{"formula": "reduced-density amorphous InGaZnO4 (ρ = 5.24 g cm⁻³)", "case": "O atom (bonded to 1 In and 2 Ga; 2.98 Å from the defect) at an O vacancy (charge 0; the missing O was bonded to 2 Ga and 1 Zn; nearest metals Ga at 1.4 Å, Ga at 1.6 Å, Zn at 2.2 Å, Ga at 3.3 Å and In at 3.3 Å)", "xc": "r2SCAN", "remark": "such values missed their lab check; a learned potential made the glass", "oxygen-17 quadrupolar coupling C_Q [MHz]": 3.80, "asymmetry ηQ of the quadrupole coupling tensor": 0.44}